DFT results

Calculations on Bi3ScSe6 (space group P21/m) with r2SCAN+rVV10 yield a mean Bader effective charge Q_B of Bi of 1.12 e, a mean Bader effective charge Q_B of Sc of 1.80 e and a mean Bader effective charge Q_B of Se of -0.86 e.
Calculations on Ba2Ga3Al4Sn (space group P-4m2) with DFT-r2SCAN yield a mean Bader effective charge Q_B of Ba of 1.19 e, a mean Bader effective charge Q_B of Ga of -1.31 e, a mean Bader effective charge Q_B of Al of 0.71 e and a mean Bader effective charge Q_B of Sn of -1.29 e.
Calculations on Cr5B3 (space group I4/mcm) with DFT-r2SCAN yield a mean Bader effective charge Q_B of Cr of 0.68 e and a mean Bader effective charge Q_B of B of -1.13 e.
Calculations on Fr3Br2Cl (space group P-3m1) with r2SCAN+rVV10 yield a mean Bader effective charge Q_B of Fr of 0.85 e, a mean Bader effective charge Q_B of Br of -0.84 e and a mean Bader effective charge Q_B of Cl of -0.87 e.